DFT results

Within HSE06 hybrid DFT, the (110) surface of NaLiCl2 (space group P4/mmm) (5.4 Å film) is found to have a computed Eg^dir of 6.643 eV.
Within PBE0@PBE, a (110)-oriented surface of cubic cadmium sulphide (space group No. 216) (10.5 Å film) is found to have a computed Eg^dir of 3.100 eV. Measurements on bulk CdS (zincblende, F-43m) find a band gap of 2.4 eV (300 K, direct).
tetragonal Pb3SSeTe (space group No. 107) was studied in HSE06 hybrid DFT, where its computed Eg^dir equals 0.656 eV.
Within DFT-LDA, the (0001) surface of SnGe (space group R-3m) (7.1 Å film, hydrogen-capped) (remark: doubtful: the gap is so narrow that the bands may be crossed or inverted) is found to have a computed Eg^dir of 0.082 eV.